* GaAlAsBi [No. 24]: DFT (LDA) cell volume per atom 26.2 Å³ per atom